Simulation summary

1. MnFePd3Pt3 in No. 38: optB88-vdW mean density of states in a window of roughly ±0.2 eV centred on EF 0.746 states/eV per atom, spin polarisation near the Fermi level -4.18 %, maximum local spin moment 3.715 μ_B